Computed values

We ran DFT (PBEsol) on MgLa2Y (P4mm) (biaxial ε∥ = +0.8%, (001) plane) (remark: without LO-TO splitting) and found that its top optical phonon is 203 cm⁻¹.
When Na2MgSiS4 (I-42m) is calculated with HSE06 hybrid DFT (remark: without LO-TO splitting), the top optical phonon is 528 cm⁻¹.
We ran DFT (PBEsol) on IrRh2Ga3 (P4/mmm) (remark: without LO-TO splitting) and found that its top optical phonon is 249 cm⁻¹.
We ran PET-OMAD-S (machine-learned potential) on Ba2YSbO6 (Fm-3m) (in the Ba2ScSbO6 lattice) (remark: without LO-TO splitting) and found that its top optical phonon is 825 cm⁻¹.
When LuTaSe4 (P2/c) is calculated with HSE03 (remark: without LO-TO splitting), the top optical phonon is 270 cm⁻¹.
When B4NP2As (Pm) is calculated with PET-MAD-S 1.6 (machine-learned potential) (remark: without LO-TO splitting), the top optical phonon is 904 cm⁻¹.
We ran DFT (PBEsol) on Cd2SnPbGe2P2As2 (P1) (biaxial ε∥ = -1.6%, (100) plane) (remark: without LO-TO splitting) and found that its top optical phonon is 312 cm⁻¹.
When Ge13C (I-4m2) is calculated with PET-OMAD-S (machine-learned potential) (remark: without LO-TO splitting), the top optical phonon is 474 cm⁻¹.